DFT results

ωB97M-V//ωB97X-D3(BJ) gives gaseous MoCp(allyl)(CO) (name: (allyl)(carbonyl)(cyclopentadienyl)molybdenum) (remark: a ground state's spin is unsure) a ground-state spin multiplicity (2S + 1) of 1. ωB97M-V//ωB97X-D3(BJ) predicts that gaseous MnO2F⁺ (rearranged, cation of: fluorodioxomanganese) (remark: spin-contaminated) has a ground-state spin multiplicity (2S + 1) of 4. ωB97M-V//PBE0-D3(BJ) predicts that gaseous Pt(tfac)2 (tfac: trifluoroacetylacetonato) has a ground-state multiplicity of 1. ωB97M-V//ωB97X-D3(BJ) gives gaseous CoH2Cl (name: chlorodihydridocobalt) (remark: a ground state's spin is unsure; a species has a lower, rearranged form) a ground-state spin multiplicity (2S + 1) of 1. ωB97M-V//ωB97X-D3(BJ) gives gaseous Zr(OtBu)2 (name: bis(tert-butoxo)zirconium) (remark: spin-contaminated) a ground-state spin multiplicity (2S + 1) of 1. ωB97M-V//ωB97X-D3(BJ) predicts that gaseous AsOF (name: fluorooxoarsenic) has a ground-state spin multiplicity (2S + 1) of 1. ωB97M-V//ωB97X-D3(BJ) predicts that gaseous Ru(CO) (name: carbonylruthenium) has a ground-state spin multiplicity (2S + 1) of 3. ωB97M-V//ωB97X-D3(BJ) predicts that gaseous Ta(NtBu)(NMe2)2⁺ (cation of: (tert-butylimido)bis(dimethylamido)tantalum) has a ground-state spin multiplicity (2S + 1) of 1. ωB97M-V//ωB97X-D3(BJ) predicts that gaseous Bi(SiH3)⁺ (cation of: (silyl)bismuth) has a ground-state spin multiplicity (2S + 1) of 2. ωB97M-V//PBE0-D3(BJ) gives gaseous CoCl2(thf) (thf: tetrahydrofuran) a ground-state multiplicity of 4. ωB97M-V//PBE0-D3(BJ) gives gaseous In(triaz) (triaz: 1,3-diisopropyltriazenido) a ground-state multiplicity of 1. ωB97M-V//ωB97X-D3(BJ) gives gaseous OsF3⁺ (cation of: osmium trifluoride) a ground-state spin multiplicity (2S + 1) of 3. ωB97M-V//ωB97X-D3(BJ) predicts that gaseous NbFCl⁻ (anion of: chlorofluoroniobium) (remark: a ground state's spin is unsure) has a ground-state spin multiplicity (2S + 1) of 3. ωB97M-V//ωB97X-D3(BJ) predicts that gaseous MoOBr3⁻ (anion of: tribromooxomolybdenum) has a ground-state spin multiplicity (2S + 1) of 3. ωB97M-V//ωB97X-D3(BJ) predicts that gaseous MoSF3⁺ (cation of: trifluorosulfidomolybdenum) has a ground-state spin multiplicity (2S + 1) of 1. ωB97M-V//ωB97X-D3(BJ) gives gaseous InCpMe⁻ (rearranged, anion of: (cyclopentadienyl)(methyl)indium) a ground-state spin multiplicity (2S + 1) of 1. ωB97M-V//ωB97X-D3(BJ) predicts that gaseous TaHCl2⁺ (cation of: dichlorohydridotantalum) has a ground-state spin multiplicity (2S + 1) of 2. ωB97M-V//ωB97X-D3(BJ) predicts that gaseous SnClBr2⁺ (cation of: dibromochlorotin) has a ground-state spin multiplicity (2S + 1) of 1. ωB97M-V//ωB97X-D3(BJ) predicts that gaseous LaCl2⁻ (anion of: lanthanum dichloride) has a ground-state spin multiplicity (2S + 1) of 1. ωB97M-V//PBE0-D3(BJ) predicts that gaseous AuI has a ground-state multiplicity of 1. ωB97M-V//ωB97X-D3(BJ) predicts that gaseous ZrMeCl⁻ (anion of: chloro(methyl)zirconium) has a ground-state spin multiplicity (2S + 1) of 2. ωB97M-V//ωB97X-D3(BJ) gives gaseous SiCpH2⁺ (cation of: (cyclopentadienyl)dihydridosilicon) a ground-state spin multiplicity (2S + 1) of 1. ωB97M-V//PBE0-D3(BJ) predicts that gaseous Se(NMe2) has a ground-state multiplicity of 2. ωB97M-V//ωB97X-D3(BJ) gives gaseous OsO3F⁻ (anion of: fluorotrioxoosmium) a ground-state spin multiplicity (2S + 1) of 1.